{"compound": "corundum (Al2O3)", "system": "copper–nitrogen complex (Cu_i–N_O), charge +1, spin 1/2, about C1 symmetry, nucleus: Cu with 1 N at 1.90 Å, 5 O at 1.96 to 2.05 Å and 2 Al at 2.22 to 2.25 Å, part of the defect and with the most spin", "method": "HSE06", "remark": "transition-metal guests' couplings missed their lab check; the orbital term is left out, and may be large", "⁶³Cu anisotropic hyperfine constant b (A∥ = a + 2b) [MHz]": 261}
{"compound": "RhAl", "space_group": "Pm-3m", "system": "nickel on the aluminum site (Ni_Al)", "method": "r2SCAN", "remark": "not checked against measurements", "heat of solution of nickel (references: bulk Ni and bulk Al) [eV]": 1.84}
{"compound": "amorphous In-Ga-Zn oxide (In:Ga:Zn = 1:1:2)", "system": "O atom (bonded to 1 In and 2 Ga; 2.29 Å from the defect) at an O vacancy holding one H (charge -1; as H on metal; the missing O was bonded to 1 In, 1 Ga and 2 Zn; nearest metals In at 1.6 Å, Ga at 1.6 Å, Zn at 2.5 Å, Ga at 2.9 Å and Zn at 2.9 Å)", "method": "LAK on r2SCAN geometries", "remark": "such values missed their lab check; a learned potential made the glass; metals trap two of the electrons, and in HSE06 such forms are almost never as stable as charge +1", "nuclear quadrupole coupling constant C_Q of ¹⁷O [MHz]": 4.96}
{"compound": "IrO2", "space_group": "P4_2/mnm", "system": "indium on the oxygen site (In_O), Δμi ≤ 0 and vacancy E_f ≥ 0 as the only bounds on the rich limits, no limits from other compounds", "method": "PBEsol on r2SCAN geometries", "remark": "not checked against measurements", "heat of solution of bulk indium at the Ir-rich limit [eV]": 4.96, "heat of solution of bulk indium at the O-rich limit [eV]": 6.29}